Simulation summary

Fe [Fm-3m], Cu substituting for Fe, 1 in 27 by DFT-PBE (remark: doubtful: the cells may be in different spin or electronic states, so their differences needn't come from the stated change) -> density of states within about 0.4 eV of the Fermi energy 1.398 states/eV per atom, spin polarization near the Fermi level -0.15 %, total magnetization of the cell 5.043 μ_B, highest spin moment of any atom 1.185 μ_B
Pt2Al3 [P-3m1], Ga substituting for Al (11-fold site), 1 in 18 by DFT-PBEsol -> density of states within about 0.4 eV of the Fermi energy 0.190 states/eV per atom
trigonal Pt3Se5Te [P3m1] by PBE+D3(BJ) (remark: doubtful: the average over energy may be far from the value at the Fermi level itself, and can even change the other way) -> density of states within about 0.4 eV of the Fermi energy 0.291 states/eV per atom
hexagonal RhRu3 [P-6m2], neutral missing Rh atom (v_{Rh}), 36-atom host supercell by DFT-PBE -> density of states within about 0.4 eV of the Fermi energy 0.986 states/eV per atom